DFT results

RPA+ on r²SCAN's orbitals run on ZnS, P migration by the interstitial mechanism, zinc-blende, charge -1 (remark: this method missed its lab check) finished: energy barrier for migration in three dimensions = 0.81 eV
r²SCAN with HSE06 band edges run on majindeite (Mg2Mo3O8), Nb_Mo finished: ZPL for capture of a valence-band hole (initial charge state -1) = 1.81 eV, reorganization energy for hole capture by the q = -1 defect = 0.61 eV, ⟨ħω⟩ (h⁺ capture, initial q = -1) = 65 meV, lower bound on the Huang–Rhys factor S for hole capture in charge state -1 = 9.3, classical barrier ΔEb for non-radiative hole capture in the -1 charge state = 0.60 eV, emission peak energy for radiative hole capture in charge state -1 = 1.20 eV